* BaPdAuGa intermetallic in R3m, No. 160, fixed BaPdCuGa cell: DFT-r2SCAN elastic stiffness constant C13 53.05 GPa, elastic stiffness constant C33 96.11 GPa, elastic stiffness constant C44 19.09 GPa, isotropic Poisson ratio (VRH) 0.353, polycrystalline longitudinal sound velocity 3.450 km s⁻¹, v_t (polycrystal) 1.643 km s⁻¹
* sodium zinc tin selenide (Na2ZnSnSe4) in Fmm2, No. 42: DFT-r2SCAN (remark: doubtful) m_e* 0.39 m0
* TaGe2 (tantalum digermanide) in Pnma, No. 62: DFT-r2SCAN Debye temperature from elastic wave velocities 399.0 K
* thulium lead boride (Tm3PbB) in Pm-3m, No. 221: PET-OMat-S (machine-learned potential) volume per atom 24.4 A^3/atom
* zinc niobium vanadium oxide (ZnNbVO6) in Cm, No. 8: DFT-PBEsol min. optical phonon freq. at Γ (imag. as negative) -27.48 1/cm, average high-frequency dielectric constant 5.590, directionally averaged long-wavelength refractive index 2.364
* cobalt rhodium bismuth phosphide (CoRh3Bi4P4) in P1, No. 1, (100) in-plane biaxial strain of -3%: DFT-PBEsol (remark: doubtful: the average over energy may be far from the value at the Fermi level itself, and can even change the other way) D(E) averaged from about 0.4 eV below to about 0.4 eV above E_F 0.229 states/eV per atom
* uranium cobalt boride (UCo4B) in P6/mmm, No. 191: DFT (LDA) (remark: doubtful) D(E) averaged from about 0.4 eV below to about 0.4 eV above E_F 1.297 states/eV per atom, degree of spin polarisation around E_F -23.74 %, largest atomic spin magnetic moment 0.822 μB
* FeRh4ZnPb2 intermetallic in P4/mmm, No. 123: DFT-PBEsol D(E) averaged from about 0.2 eV below to about 0.2 eV above E_F 0.630 states/eV per atom, degree of spin polarisation around E_F -56.15 %, largest atomic spin magnetic moment 3.096 μB, orbital magnetic moment of the most magnetic element 0.107 μB, shear modulus (VRH average) 48.24 GPa, Hill Young's modulus E_H 132.7 GPa
* tungsten hafnium sulfide (WHfS4) in P-6m2, No. 187: rev-vdW-DF2 heat of formation -1.16 eV atom⁻¹
* titanium palladium germanide (TiPd4Ge3) in I4/mmm, No. 139: PET-OMat-S (machine-learned potential) (remark: without LO-TO splitting) highest optical phonon frequency at Γ 212 1/cm
* Pt8Sn intermetallic in I4/mmm, No. 139, (110) in-plane biaxial strain of +0.8%: DFT-r2SCAN D(E) averaged from about 0.2 eV below to about 0.2 eV above E_F 0.968 states/eV per atom, energy relative to the unstrained structure 1.296 meV/atom, mean biaxial stress (tension positive) 1.587 GPa
* Cd3Y4Fe2 intermetallic in P2/m, No. 10, antiferromagnetic order between adjacent (010) planes: DFT-PBEsol volume per atom 22.0 A^3/atom
* ScNbMnFe intermetallic in P42/mmc, No. 131, (001) in-plane biaxial strain of +3%: DFT-r2SCAN net magnetic moment μ 0.87 μB per atom
* SrMoTeO6 in P312, No. 149: MS-PBEl m_e* 2.17 m0
* rubidium beryllium antimonide (RbBeSb) in P63/mmc, No. 194: DFT-r2SCAN volume per atom 30.0 A^3/atom
* UAs in Fm-3m: DFT-r2SCAN (remark: doubtful) shear modulus (VRH average) 34.53 GPa, Hill Young's modulus E_H 89.15 GPa, isotropic Poisson ratio (VRH) 0.291
* sodium barium tantalum oxide (NaBa4Ta3O12) in Im-3m, No. 229, +4.5% shear, axes [110] and [001]: r2SCAN+rVV10 (remark: doubtful: the result may have an error that comes from the set-up or the analysis) m_e* 0.80 m0
* C5H9NO3S in P1, No. 1, under 4.5 GPa: r2SCAN+D3(BJ) (remark: doubtful: two programs disagree under rVV10) min. O–1NN distance 1.067 Å
* Ni2Co3Ru5 intermetallic in Amm2, No. 38, Amm2 chemical order, 30% hetero-pairs: DFT-r2SCAN D(E) averaged from about 0.2 eV below to about 0.2 eV above E_F 0.989 states/eV per atom, degree of spin polarisation around E_F -22.15 %, largest atomic spin magnetic moment 1.992 μB
* NS3F in Pc, No. 7: HSE06+D3 calculated lowest direct bandgap 3.189 eV
* TaW2Ga intermetallic in Ama2, No. 40: DFT-r2SCAN calculated E_g 0.00 eV
* Ti2Pt3S4Se6 in P3m1, No. 156, under 4 GPa: HSE06+D3(BJ) calculated E_g 0.00 eV
* Ti2Ir2Co2ZnGa in P-4m2, No. 115: PET-OMat-S (machine-learned potential) volume per atom 13.5 A^3/atom
* Mg4Hg3S6Se in R3m, No. 160: DFT (LDA) heat of formation -1.06 eV atom⁻¹
* InAl2BP4 in Cm, No. 8: HSE06@PBE calculated E_g 1.20 eV
* Pt3SiGe4 in Pm: DFT-PBEsol min. optical phonon freq. at Γ (imag. as negative) 54.77 1/cm
* ZrVSi2O7 in C2, No. 5, nonmagnetic calculation: DFT-r2SCAN ΔE with respect to the FM-initialized state 1992 meV per V atom
* GeMgSe2 in Cmc21, No. 36: DFT-r2SCAN (remark: doubtful: it relaxed to a cell whose proportions differ from the given one's by over 8%) calculated E_g 1.09 eV
* benitoite-type BaSi4O9: SevenNet-l3i5 (machine-learned potential) volume per atom 12.7 A^3/atom
* In5As2Sb3 in R3m: PET-MAD-S 1.6 (machine-learned potential) elastic stiffness constant C44 18.88 GPa, isotropic Poisson ratio (VRH) 0.305, estimated Vickers hardness (empirical correlation) 3.216 GPa, polycrystalline longitudinal sound velocity 3.679 km s⁻¹, v_t (polycrystal) 1.949 km s⁻¹, Debye temperature from elastic wave velocities 203.7 K
* rubidium silver lutetium fluoride (Rb2AgLuF6) in Fm-3m, No. 225: PET-MAD-S 1.6 (machine-learned potential) bulk elastic modulus 45 GPa
* thortveitite-type manganese pyrovanadate, -2.4% biaxial strain parallel to (001), zero out-of-plane strain: DFT-r2SCAN min. optical phonon freq. at Γ (imag. as negative) 97.94 1/cm